Cu2TeCl6 [R-3], sheet, 1 layer | DFT-LDA | E_vac − E_CBM: 4.57 eV
HfSSe [No. 12], two-dimensional structure, number of layers: 1 | HISS | E_vac − E_CBM: 4.97 eV
Hg2Se3Te2Zn3(010) slab [No. 8], 6.3 Å thin film | HSE06 hybrid DFT | E_vac − E_CBM: 3.77 eV
NaBeP [P-6m2], (11-20) surface, 14.6 Å film | mTASK | E_vac − E_CBM: 2.17 eV
MoSSe [Pmmn], sheet, 2 layers | r²SCAN+D3(BJ) | E_vac − E_CBM: 4.23 eV
AsSb2Se2 [No. 12], two-dimensional structure, 2 ML | r²SCAN+D3(BJ) | E_vac − E_CBM: 3.83 eV
magnesium zirconium oxide MgZrO3 [No. 148], (10-11) facet, 8.8 Å thin film | HSE06 hybrid DFT | E_vac − E_CBM: 2.05 eV
aluminum chloride AlCl3, Pb at the Al position in a sheet, on 1 of 8 sublattice sites | HISS | E_vac − E_CBM: 6.54 eV
tin oxide SnO [No. 19], (010) facet, 8.2 Å thin film | DFT (PBEsol) | E_vac − E_CBM: 3.68 eV [experimental value: SnO (P4/nmm): electron affinity = 3.8 eV (printed film about 4 nm thick, UPS)]
I6MnSbTl(11-20) slab [No. 149], 11.3 Å thin film | r2SCAN meta-GGA | E_vac − E_CBM: 4.13 eV
magnesium zirconium nitride MgZrN2 [No. 141], (110) facet, 7.9 Å thin film | r²SCAN+rVV10 | E_vac − E_CBM: 2.82 eV
scheelite-type BaMoO4(001) slab, 6.3 Å thin film | r2SCAN meta-GGA | E_vac − E_CBM: 2.55 eV
cesium bismuth fluoride CsBi2F7 [No. 65], (100) facet, 14.5 Å thin film | HSE06 hybrid DFT | E_vac − E_CBM: 2.50 eV
zinc bismuth oxide ZnBi2O4 [No. 12], (010) facet, 8.5 Å thin film | PBEsol+D3(BJ) | E_vac − E_CBM: 3.17 eV
BiSiTe3 [No. 148], two-dimensional structure, number of layers: 1 | MS1 | E_vac − E_CBM: 3.78 eV
yttrium bromide YBr3, neutral Br on the Y site in a sheet, supercell size: 32 atoms | DFT-LDA | E_vac − E_CBM: 6.55 eV